With LAK on r2SCAN geometries, we obtain for an O atom (bonded to 1 Ga and 3 Zn at 1.86 to 2.38 Å) in amorphous Ga-Zn mixed oxide with a molar Ga-to-Zn ratio of 1:5 (undefected host, quenched structure no. 2) (remark: such values missed their lab check; a learned potential made the glass) a ¹⁷O C_Q of 4.01 MHz.
Calculations on the gas-phase dissociative electron attachment e⁻ + Si(iPr)Cl2 → SiCl2 + iPr⁻ with B2GP-PLYP-D3(BJ)//ωB97X-D3(BJ) (remark: not checked against measurements) yield a thermochemical threshold at 0 K of 2.13 eV.
Calculations on pentakis(dimethylamido)tantalum adsorbed on TiN(111) terminated by a full O overlayer where the next N plane would sit, with one H per three O (0.93 nm² of surface per supercell) with RPBE//r2SCAN+rVV10 (remark: not checked against measurements) yield an E_ads of the molecule (negative = bound) of 0.76 eV.
Calculations on Ti substitution for Cu at the (101)[010] symmetric tilt GB in CuAl₂ (θ phase) (substitutional at a Cu site 1.3 Å from the GB plane, one solute per 0.92 nm²) with r2SCAN (remark: not checked against measurements; a lower structure of the clean boundary exists; the solute relaxes over 1 Å off that site) yield a segregation energy E_seg (zero: solute substituting in bulk CuAl₂, negative: bound) of -0.43 eV.
With harmonic transition-state theory on RPBE//rev-vdW-DF2, we obtain for the reaction TiI* → Ti* + I* on Si-terminated C49-TiSi2(021) (axes a < c < b) (remark: the surface itself rearranges) a lg(k_fwd/s⁻¹) at 200 °C of 1.0, a lg(k_fwd/s⁻¹) at 300 °C of 2.9, a lg(k_fwd/s⁻¹) at 400 °C of 4.3 and a log10 of the reverse rate constant in s⁻¹ at 300 °C, per site at unit coverages of 9.3.
With ωB97M-V without VV10//ωB97X-D3(BJ), we obtain for gaseous Si(vinyl)F3 (name: trifluoro(vinyl)silane) (remark: not checked against measurements) an α_iso (static, electronic) of 6.94 Å^3.
With r2SCAN, we obtain for Mo on W's site in WSi2 (I4/mmm) (rich limits set by the pure elements or spontaneous vacancies, ignoring other compounds) (remark: not checked against measurements; may not be converged with the cell's size) a heat of solution of bulk molybdenum at the W-rich limit of -0.49 eV and a heat of solution of bulk molybdenum at the Si-rich limit of -1.42 eV.
Calculations on the band of the rock of CH3 bonded to Si (the highest in wavenumber of 3 such; 3 modes per cell) at the reacting site after the step SiMe3(NMe2) → SiMe3* + NMe2* on bare (1̄11) surface of monoclinic HfO₂ (computational cell 1.3 nm² in area) with r2SCAN+rVV10 (remark: not checked against measurements; the product may have lower forms) yield an out-of-plane IR intensity per cell of 5.7 km/mol.
With rev-vdW-DF2, we obtain for SiH₄ on Cl-precovered Ru(0001) (6.9 Cl/nm²) (slab area 1.02 × 10⁻¹⁴ cm² per cell) (remark: it may split as it lands) a smallest bond length between Si of the adsorbate and Ru of the surface of 2.41 Å, a smallest bond length between H of the adsorbate and Ru of the surface of 1.68 Å and a largest Si-H bond length inside the adsorbate of 1.81 Å.
Calculations on a rearranged hydroxyl-terminated (OH) hexagonal La₂O₃(0001) slab after HF adsorption at 6.7 molecules nm⁻² (periodic surface cell, 1.20 nm² in area) with r2SCAN+rVV10 (remark: a rebuilt layer, which a real surface needn't reach; from a provisional projection) yield an average F–La ICOHP of added F bonded to 2 La of -3.20 eV and an ICOBI_avg (F–La) for added F with 2 F–La bonds of 0.38.
With r2SCAN+rVV10, we obtain for one Ru atom on free-standing monolayer 1H-MoS2 with one S vacancy in the upper face, at 4% biaxial tension (where it lands from above) (remark: this method missed its lab check) a height above the mid-plane of the sheet of 1.77 Å.
With r2SCAN ΔSCF, we obtain for interstitial H in sinoite (Si₂N₂O) (charge +1, atom: N with 1 H at 1.04 Å and 3 Si at 1.83 to 1.85 Å, 1.0 Å from the defect) (remark: such values missed their lab check) a N 1s BE shift vs. pristine crystal of 3.16 eV, an initial-state contribution to the N 1s core-level shift relative to the perfect crystal of 3.02 eV and a final-state contribution to the N 1s core-level shift relative to the perfect crystal of 0.14 eV.
With HSE06 on r2SCAN geometries, we obtain for interstitial Sc in amorphous Si₃N₄ (q = +1, mean over supercells) (remark: not checked against measurements; a learned potential made the glass; the guest binds to a flaw of the glass in some cells; a lower path may be missing) an E_m (10 Å, from lowest-energy site) of 4.71 eV.
Calculations on a single gas-phase pair of neutral O and Mg atoms (state: lowest found, energy reference: free atoms) with scalar-relativistic MP2 (remark: not checked against measurements) yield an interaction energy at a separation of 0.3 Å of 1022.2 eV, an interaction energy at a separation of 0.35 Å of 705.6 eV, an interaction energy at a separation of 0.4 Å of 495.8 eV, an interaction energy at a separation of 0.45 Å of 354.8 eV, an interaction energy at a separation of 0.5 Å of 258.7 eV and an interaction energy at a separation of 0.6 Å of 145.6 eV.
Calculations on the dipolar dissociation (DD) channel e⁻ + WBr₆ → Br⁻ + [WBr₅]⁺ + e⁻ (gas phase) with B2GP-PLYP-D3(BJ)//ωB97X-D3(BJ) (remark: not checked against measurements) yield a thermochemical threshold at 0 K of 6.45 eV.
Calculations on B4 Al₀.₆₇Sc₀.₃₃N with 2.08% As occupancy of the anion site (zero stress, single Al₃₂Sc₁₆N₄₇As SQS, monodomain state) with LDA (remark: the same calculation in r2SCAN+rVV10 missed its lab check) yield a piezoelectric coefficient d33 of 26.0 pm/V, a piezoelectric coefficient d31 of -9.2 pm/V, a piezoelectric coefficient d15 of -2.8 pm/V and a thin-film piezoelectric coefficient d33,f along c, substrate-clamped of 13.52 pm/V.
Calculations on substitutional Ga on the Zn site neighboring substitutional N on the O site in B4 ZnO (charge state 0) with r2SCAN (remark: such values missed their lab check) yield an initial-state O 1s core-level shift (CLS) in binding energy vs. pristine bulk, mean over 3 atoms 2.4 Å from the defect centre of 0.44 eV, an O 1s E_B(defective) − E_B(pristine) in the initial-state picture for an atom 3.1 Å from the defect centre of -0.09 eV and an initial-state O 1s core-level shift (CLS) in binding energy vs. pristine bulk, mean over 2 atoms 3.4 Å from the defect centre of -0.12 eV.
With PBE0-D3(BJ), we obtain for the gas-phase reaction In(NEt2)3 → InH(NEt2)2 + EtN=CHMe (remark: not checked against measurements) a reaction enthalpy ΔH_r at T = 298 K of 80.3 kJ/mol and a reaction entropy change at 298 K, 1 bar of 202 J/(mol K).
With transition-state theory with Eckart tunneling on ωB97M-V//ωB97X-D3(BJ), we obtain for the ligand redistribution MoCl₅(g) + Si₂H₆(g) → MoHCl₄(g) + SiH₃SiH₂Cl(g) (remark: not checked against measurements) a log10 k at 100 °C (high-pressure limit, k in cm³ molecule⁻¹ s⁻¹) of -21.6, a log10 k at 200 °C (high-pressure limit, k in cm³ molecule⁻¹ s⁻¹) of -20.2, a log10 k at 300 °C (high-pressure limit, k in cm³ molecule⁻¹ s⁻¹) of -19.2 and a log10 k at 400 °C (high-pressure limit, k in cm³ molecule⁻¹ s⁻¹) of -18.5.
With HSE06 on r2SCAN geometries, we obtain for an O atom (bonded to 1 In, 1 Ga and 3 Zn; 3.21 Å from the defect) at an O vacancy holding two H (charge +2; as one H on metal and a hydroxyl; the missing O was bonded to 1 Ga and 3 Zn; nearest metals Zn at 1.8 Å, Zn at 1.9 Å, Zn at 2.7 Å, Ga at 3.1 Å and In at 3.4 Å) in a-InGaZnO₄ (remark: such values missed their lab check; a learned potential made the glass) a ¹⁷O C_Q of -2.87 MHz.
Calculations on an In atom (neighbours O at 2.07, 2.08, 2.12, 2.14 and 2.39 Å; nearest metal Ga at 3.14 Å; 5.3 Å from the defect) at an O vacancy (charge +1; the missing O was bonded to 1 In and 2 Ga; nearest metals Ga at 1.7 Å, In at 1.9 Å, Ga at 2.3 Å, In at 2.7 Å and Ga at 3.5 Å) in amorphous In-Ga oxide (In:Ga = 1:2) with r2SCAN (remark: a learned potential made the glass; this form is never the stable one in HSE06) yield a s-projected atomic spin population (PAW sphere) of 0.002 electrons, a p-projected spin density integrated over the atomic PAW sphere of 0.001 electrons and a spin-up minus spin-down d occupation in the atom's PAW sphere of 0.000 electrons.
Calculations on interstitial O at the coincidence interface of tetragonal MoSi2(110) with TiN(001) (A = 1.06 nm² per solute, coincidence lattice of 6:12 surface meshes, azimuthal rotation 1.7°, TiN strained by 2.7% and -3.8%) with RPBE (remark: the same calculation in r2SCAN missed its lab check; an idealized interface, with no sites tried inside the TiN) yield a ΔW_sep per solute atom (Rice-Wang), solute on the MoSi₂ fracture surface, negative for embrittlement of -1.33 eV.
Calculations on an O atom (bonded to 3 In and 1 Zn; 2.96 Å from the defect) at an O vacancy holding one H (charge +1; as H on metal; the missing O was bonded to 1 In and 2 Ga; nearest metals Ga at 2.0 Å, In at 2.0 Å, Ga at 2.4 Å, Ga at 3.5 Å and Zn at 3.5 Å) in amorphous InGaZnO_x (In/Ga/Zn molar ratio 2/3/1) with r2SCAN (remark: not checked against measurements; a learned potential made the glass; without the cell's charged background, about 0.2 eV higher per unit of positive charge; with the core hole its sign may differ) yield an initial-state chemical shift of the O 1s binding energy from its mean in the defect-free film of 0.62 eV and a ΔE_B(O 1s, initial state) with respect to the same site in the defect-free cell of 0.05 eV.
Calculations on the gas-phase reaction Mg(vinyl)2 → MgH(vinyl) + C2H2 with r2SCAN-D4//PBE0-D3(BJ) (remark: not checked against measurements) yield a ΔH‡ (298 K), one step of 174.4 kJ/mol.
With rev-vdW-DF2//r2SCAN+rVV10, we obtain for the reaction N-H* + Ru(EtCp)2 → N-Ru(EtCp)* + EtCpH (Ru(EtCp)2 = bis(ethylcyclopentadienyl)ruthenium) at a full inhibitor layer of benzoic acid (bound by PhCOOH + NH2* → C7H5O2* + NH3; 4.3 per nm²), less one molecule per cell, on amorphous Si₃N₄ with 4.3×10¹⁴ cm⁻² NH₂ and 4.3×10¹⁴ cm⁻² NH (1.16 nm² of surface per supercell) (remark: not checked against measurements; from a constrained structure, not a true saddle; its edge-sharing tetrahedra may be unusually reactive; one patch of a glass that a learned potential made; the slab has a lower form) a ΔE_TS (vs. separated reactants) of 4.81 eV, an activation energy E_a referenced to the adsorbed state of 5.52 eV and a ΔE_TS, inhibited minus uninhibited surface, each at its best site of 3.19 eV.
With rev-vdW-DF2 on r2SCAN+rVV10 geometries, we obtain for single Ti atom on freestanding pristine monolayer 1H-MoS₂ (remark: the same calculation in r2SCAN+rVV10 missed its lab check; a lower state that displaces an atom of the sheet isn't counted) a binding energy at the most stable site, relative to the free atom (positive = bound) of 2.72 eV.
Calculations on substitutional Sn on the Si site neighboring interstitial Li in quartz (SiO₂) (P3₂21) (charge +1, atom: Sn with 4 O at 1.89 to 1.96 Å, part of the defect) with r2SCAN yield a ground-state partial charge on tin from Bader analysis of 2.52 e.
Calculations on the reaction Mo(PhEt)2* → Mo(cyclo[C(CHCH3)CHCHCHCHCH])(PhEt)* + H* on Mo(110) precovered with 9.1 O per nm² (1.75 nm² cell, PhEt: ethylbenzene) with r2SCAN+rVV10//rev-vdW-DF2 (remark: the same calculation in rev-vdW-DF2 missed its lab check on clean surfaces' barriers) yield a reverse activation energy relative to the separately adsorbed products of 2.70 eV.
With r2SCAN, we obtain for La-doped monoclinic ZrO₂ (P21/c) with La on 6.25% of cation sites and charge-compensating vacancies on 1.56% of O sites (epitaxial constraint: polar phase (001), biaxial strain 0%, orientation of lowest energy for this phase, 1 SQS, Zr₃₀La₂O₆₃) (remark: not checked against measurements) a calculated VBM–CBM gap (counting any defect levels) of 4.02 eV.
With ωB97X-D3(BJ), we obtain for gaseous AgCl(C2H4)⁻ (doublet, anion of: chloro(ethylene)silver) a zero-point energy correction of 1.379 eV, a harmonic frequency of the softest vibrational mode of 70 1/cm and a highest vibrational frequency in the harmonic approximation of 3216 1/cm.
With LDA, we obtain for HfO₂ + 6.25 at.% Ti (cation basis), orthorhombic Pbca, antipolar (epitaxial constraint: polar phase (111), biaxial strain -1%, orientation of lowest energy for this phase, 1 SQS, Hf₃₀Ti₂O₆₄) (remark: not checked against measurements) an energy difference from the polar Pca2_1 film, E − E_film(Pca2_1) of -21.2 meV per formula unit.
Calculations on the breakup of the free negative ion RhS⁻ into atomic rhodium and S⁻ with ωB97M-V//ωB97X-D3(BJ) (remark: not checked against measurements; a ground state's spin is unsure; an atom's spin-orbit lowering may be too small) yield a dissociation energy at 0 K of 3.05 eV.